Computed values

Within MACE-MPA-0+D3(BJ) (machine-learned potential), a neutral O vacancy (4-fold site) in SrMgS2O8 [R-3] (48-atom cell, from the pure elements) is found to have a formation energy of 3.2 eV. A neutral missing germanium atom (v$_{\mathrm{Ge}}$) (site 3 of 3) in Ca$_2$Cu$_3$ZnGe$_4$ [P$\bar{4}$m2] (30-atom cell, from the pure elements) was studied in HSE (remark: doubtful: it includes the strain energy of another functional's geometry), where its formation energy equals 1.7 eV. Within vdW-DF-C09, a neutral La interstitial in La2AgIr3Ge4 [C222] (30-atom cell, from the pure elements) (remark: doubtful: it includes the strain energy of another functional's geometry) is found to have a formation energy of 3.5 eV. Neutral hydrogen in an interstitial position (H$_{\mathrm{i}}$) in Y$_2$ZnAl [P4/mmm] (32-atom cell, from the pure elements) was studied in r²SCAN, where its formation energy equals -0.3 eV. Within BLYP, a neutral strontium antisite on the cesium site (Sr$_{\mathrm{Cs}}$) in CsSrF$_3$ [P4/mbm] (40-atom cell, from the pure elements) (remark: doubtful: it includes the strain energy of another functional's geometry) is found to have a formation energy of 0.6 eV. A neutral missing antimony atom (v$_{\mathrm{Sb}}$) in Sc$_4$BiSb$_2$ [I$\bar{4}$2d] (28-atom cell, from the pure elements) was studied in LDA (remark: doubtful: it includes the strain energy of another functional's geometry), where its formation energy equals 4.1 eV. Within r2SCAN+rVV10, a neutral Se vacancy in Cd4MnSe4Te [I-4] (30-atom cell, from the pure elements) (remark: doubtful: it includes the strain energy of another functional's geometry) is found to have a formation energy of 3.3 eV. A neutral platinum antisite on the silicon site (Pt$_{\mathrm{Si}}$) in Pt$_5$PbSi [P4/mmm] (28-atom cell, from the pure elements) was studied in PET-MAD-S 1.6 (machine-learned potential), where its formation energy equals 3.9 eV. Within r²SCAN, a neutral missing magnesium atom (v$_{\mathrm{Mg}}$) in MgPd$_5$Zn$_2$ [I4/mmm] (32-atom cell, from the pure elements) is found to have a formation energy of 3.3 eV. A neutral missing gallium atom (v$_{\mathrm{Ga}}$) (site 5 of 8) in Ga$_8$TeSe$_5$S$_2$ [Pm] (32-atom cell, from the pure elements) was studied in rVV10, where its formation energy equals 2.3 eV. Within MACE-MPA-0 (machine-learned potential), neutral oxygen in an interstitial position (O$_{\mathrm{i}}$) in Ti$_2$Rh$_6$B [Fm$\bar{3}$m] (36-atom cell, from the pure elements) is found to have a formation energy of -0.2 eV. Within r²SCAN, a neutral missing aluminum atom (v$_{\mathrm{Al}}$) (site 2 of 3) in Sr$_2$AuAg$_3$Al$_4$ [P$\bar{4}$m2] (30-atom cell, from the pure elements) is found to have a formation energy of 1.2 eV. A neutral missing strontium atom (v$_{\mathrm{Sr}}$) in SrY$_2$Al$_9$ [R$\bar{3}$m] (48-atom cell, from the pure elements) was studied in r²SCAN, where its formation energy equals 1.8 eV. Within AM05, a neutral missing silver atom (v$_{\mathrm{Ag}}$) in Ti$_3$AgAl$_4$ [P2/m] (32-atom cell, from the pure elements) (remark: doubtful: it includes the strain energy of another functional's geometry) is found to have a formation energy of 1.1 eV. Within r²SCAN, neutral interstitial cadmium (Cd$_{\mathrm{i}}$) in Pb$_5$CdS$_3$Se$_3$ [Pmm2] (24-atom cell, from the pure elements) is found to have a formation energy of 1.7 eV. Within GGA-PBEsol, a neutral missing gold atom (v$_{\mathrm{Au}}$) (site 2 of 5) in TaAu$_5$ [Amm2] (36-atom cell, Ta-rich) is found to have a formation energy of 1.2 eV. A neutral magnesium antisite on the scandium site (Mg$_{\mathrm{Sc}}$) in MgSc$_2$Hf [P4/mmm] (48-atom cell, from the pure elements) was studied in PET-MAD-S 1.6 (machine-learned potential), where its formation energy equals 0.1 eV. Within GGA-PBEsol, a neutral copper antisite on the palladium site (Cu$_{\mathrm{Pd}}$) (site 2 of 4) in Pd$_9$CuIn$_2$ [P4/mmm] (24-atom cell, from the pure elements) is found to have a formation energy of 0.2 eV. Within vdW-DF2, a neutral Sn vacancy in AuCu4Sn [F-43m] (24-atom cell, from the pure elements) (remark: doubtful) is found to have a formation energy of -0.2 eV. A neutral Ca vacancy (site 2 of 3) in SrCa3Au4 [P4/mmm] (32-atom cell, from the pure elements) was studied in HSE (remark: doubtful: it includes the strain energy of another functional's geometry), where its formation energy equals 1.4 eV. Within r²SCAN, a neutral scandium antisite on the selenium site (Sc$_{\mathrm{Se}}$) in Sc$_5$Se$_4$S [I4/m] (30-atom cell, from the pure elements) is found to have a formation energy of 6.4 eV. A neutral rhodium antisite on the hafnium site (Rh$_{\mathrm{Hf}}$) in Hf$_2$RhAl$_3$ [R$\bar{3}$m] (24-atom cell, from the pure elements) was studied in GGA-PBEsol, where its formation energy equals -0.2 eV. Within rMS-RPBEl, a neutral Cu interstitial in CuSbSnS4 [Imma] (28-atom cell, from the pure elements) (remark: doubtful: it includes the strain energy of another functional's geometry) is found to have a formation energy of 0.6 eV. A neutral Zr vacancy in ZrIr2In [P4/mmm] (32-atom cell, from the pure elements) was studied in HSE (remark: doubtful: it includes the strain energy of another functional's geometry), where its formation energy equals 3.2 eV. A neutral N-on-C antisite (site 1 of 2) in K3ReC4N4O2 [P-1] (28-atom cell, from the pure elements) was studied in HSE, where its formation energy equals 0.7 eV. Within r2SCAN+D3(BJ)-ATM, a neutral Nb-on-Mo antisite in TiMo2NbC4 [P-1] (32-atom cell, from the pure elements) is found to have a formation energy of -1.3 eV. Within optB88-vdW, a neutral ruthenium antisite on the copper site (Ru$_{\mathrm{Cu}}$) in SrRuCuO$_5$ [C2/c] (32-atom cell, from the pure elements) (remark: doubtful: it includes the strain energy of another functional's geometry) is found to have a formation energy of -1.2 eV. A neutral missing iridium atom (v$_{\mathrm{Ir}}$) (4-fold site) in Ca$_2$RhIr$_3$Sn$_4$ [P$\bar{4}$m2] (30-atom cell, from the pure elements) was studied in AM05 (remark: doubtful: it includes the strain energy of another functional's geometry), where its formation energy equals 0.6 eV. A neutral missing indium atom (v$_{\mathrm{In}}$) in Sc$_3$CoIn$_2$ [P4/mmm] (24-atom cell, from the pure elements) was studied in r2SCAN+rVV10, where its formation energy equals 2.2 eV. A neutral missing zirconium atom (v$_{\mathrm{Zr}}$) in ZrRuPdGa [I$\bar{4}$m2] (32-atom cell, from the pure elements) was studied in GGA-PBEsol, where its formation energy equals 3.4 eV. A neutral Te vacancy in Ge2TeS2 [Cc] (30-atom cell, from the pure elements) was studied in SCAN+rVV10 (remark: doubtful: it includes the strain energy of another functional's geometry), where its formation energy equals 1.0 eV. A neutral Ti-on-In antisite in Ti3In [Pm-3m] (32-atom cell, In-rich) was studied in r2SCAN+SOC (remark: doubtful: it includes the strain energy of another functional's geometry), where its formation energy equals 1.1 eV.